Simulation summary

* [Ni(C<sub>2</sub>H<sub>8</sub>N<sub>2</sub>)<sub>3</sub>]²⁺(aq), octahedral, triplet, ligand bound by 6 amine N; ligand, in any protonation state: ethylenediamine: B3LYP-D4/C-PCM with no outer waters bond length from Ni to the ligand's amine N 2.148 Å